DFT results

| Crystal | Case | Theory | Remark | Initial-state C 1s binding-energy shift caused by the defect (mean over 4 atoms 1.7 Å from the defect's centre) [eV] | Initial-state Si 2p binding-energy shift caused by the defect (one atom 2.9 Å from the defect's centre) [eV] | Initial-state Si 2p binding-energy shift caused by the defect (mean over 2 atoms 3.0 Å from the defect's centre, the lower in value of 2 sorts there) [eV] | Initial-state Si 2p binding-energy shift caused by the defect (mean over 5 atoms 3.0 Å from the defect's centre, the higher in value of 2 sorts there) [eV] | Initial-state Si 2p binding-energy shift caused by the defect (mean over 3 atoms 3.1 Å from the defect's centre) [eV] | Initial-state O 1s binding-energy shift caused by the defect (one atom 3.2 Å from the defect's centre) [eV] |
|---|---|---|---|---|---|---|---|---|---|
| SiO2 on 4H-SiC(1-100) | C on Si's site (charge 0; 2.0 Å into the 4H-SiC from the interface; nearest its centre are C at 0.0 Å, C at 1.7 Å and C at 1.7 Å) in a stack | PBEsol on HSE06 geometries | atoms' shifts narrowly missed their lab check; one small model of the interface | 0.72 | -0.02 | -0.07 | 0.00 | 0.05 | -0.03 |